DFT results

## monoclinic SnTiS₂Se₂ (No. 12), +3% uniaxial strain along [010], other dimensions held
DFT (LDA) results
DOS near E_F (about ±0.2 eV): 0.295 states/eV per atom

## Ag3Zn (Pm-3m)
PBE+SOC results
remark: doubtful
DOS near E_F (about ±0.2 eV): 0.266 states/eV per atom
⟨v_F⟩: 11.82 10⁵ m/s

## tetragonal Pb₄SSe₃ (No. 123)
DFT (LDA) results
remark: doubtful: the gap is so narrow that the bands may be crossed or inverted
calculated bandgap: 0.08 eV

## tetragonal InScN₂ (No. 123)
DFT-PBEsol results
average volume per atom: 11.9 Å^3/atom

## PdFe3 (R-3m)
DFT-PBEsol results
formation energy: 0.13 eV atom⁻¹

## Mg3ZnO4 (Cmmm)
DFT-r2SCAN results
formation energy: -2.61 eV atom⁻¹

## beta-brass (CuZn) (Pm-3m)
LAK results
calculated bandgap: 0.00 eV
lab value: band gap 0 eV (metallic, no gap)

## trigonal Si₃C (No. 156), +2.4% biaxial strain in the (0001) plane, other dimensions held
DFT (LDA) results
DOS near E_F (about ±0.4 eV): 0.148 states/eV per atom

## rhombohedral In₂TeSe (No. 160)
revPBE+D3(BJ) results
lowest zone-centre optic mode frequency (negative when imaginary): 35.96 cm⁻¹

## tetragonal ZrZnCu₂Se₄ (No. 121)
PET-MAD-S 1.6 (machine-learned potential) results
lowest zone-centre optic mode frequency (negative when imaginary): 48.49 cm⁻¹

## trigonal Cd₄SSe₂Te (No. 156)
SevenNet-0 (machine-learned potential) results
formation energy: -0.58 eV atom⁻¹

## rhombohedral aluminum oxide (Al₂O₃) (No. 160), +1.2% uniaxial strain along [0001]
rigid-ion Morse (force field) results
total energy per atom referenced to zero strain: 1.199 meV per atom
σ_uniaxial (tensile > 0): 3.614 GPa